DFT results

| formula | symmetry | case | functional | remark | surface energy [J m-2] |
|---|---|---|---|---|---|
| TiNb₂Ru₃ (112̄0) surface | P3̄m1 | slab thickness = 6.6 Å | r2SCAN+SOC | doubtful: it includes the strain energy of another functional's geometry | 2.18 |
| Ca₂Ti₂SnO₈ (110) surface | C2/m | slab thickness = 5.3 Å | rigid-ion Morse (force field) | - | 1.08 |
| ordered Ta₁.₅Nb₀.₅Mo (110) surface | P4/mmm | slab thickness = 9.1 Å | r²SCAN | - | 2.67 |
| Sc₂MnRh₃ (101̄0) surface | P3̄m1 | slab thickness = 11.5 Å | AM05 | doubtful: it includes the strain energy of another functional's geometry | 2.20 |
| CaAg₂Sn (100) surface | Pmmn | slab thickness = 12.2 Å | HISS | doubtful: it includes the strain energy of another functional's geometry | 0.71 |
| Ta₅Nb₄Pd (101) surface | P4/mmm | slab thickness = 12.8 Å | r²SCAN | - | 2.65 |
| YCuP (110) surface | I4₁md | slab thickness = 5.5 Å | PBEsol | - | 1.49 |
| ordered Ta₀.₅Nb₀.₅C (112̄0) surface | R3m | slab thickness = 9.3 Å | N12 | doubtful: it includes the strain energy of another functional's geometry | 3.55 |